First-principles data

Calculations on SrZnIn3 (I4mm) with DFT (r2SCAN) yield a B<sub>0</sub> of 47 GPa.

Calculations on trigonal rubidium hexafluorogermanate with r2SCAN+rVV10 yield a B<sub>0</sub> of 36 GPa.